IrRh3 in Pmmm, no. 47, (110) slab, t_film = 8.8 Å by SOGGA (remark: doubtful: it includes the strain energy of another functional's geometry) -> γ_surf 2.7 J/m^2
rock salt GaN, (110) slab, t_film = 13.4 Å by PBEsol+D3(BJ) -> γ_surf 2.7 J/m^2
CdZn2SSe2 in I-4m2, no. 119, (100) slab, t_film = 8.0 Å by DFT-r2SCAN -> γ_surf 0.4 J/m^2
BeHgS2 in Pna2_1, no. 33, (100) slab, t_film = 12.8 Å by MACE-MPA-0 (machine-learned potential) -> γ_surf 0.3 J/m^2
Y5RuIr4 in P4/mmm, no. 123, (110) slab, t_film = 4.8 Å by DFT-HSE06 (remark: doubtful: it includes the strain energy of another functional's geometry) -> γ_surf 1.4 J/m^2
K4ThO4 in C2/m, no. 12, (010) slab, t_film = 5.6 Å by DFT-PBEsol -> γ_surf 0.7 J/m^2
PtAg3 in R-3m, no. 166, (11-20) slab, t_film = 5.6 Å by DFT-r2SCAN -> γ_surf 1.4 J/m^2
TiCoSi4 in R-3m, (11-20) surface, 7.2 Å film by SevenNet-l3i5 (machine-learned potential) -> γ_surf 1.6 J/m^2